First-principles data

Bi₂₆ThSe₁₉S₃ (R3, #146) by vdW-DF-cx => formation enthalpy -0.34 eV atom⁻¹
Se2S7 (C2) by r2SCAN+rVV10 => formation enthalpy 0.04 eV atom⁻¹
TaNb₂B₆ (P6/mmm, #191) by r2SCAN => formation enthalpy -0.73 eV atom⁻¹
ZnMn₂N₃ (R3m, #160) by r2SCAN => formation enthalpy -0.35 eV atom⁻¹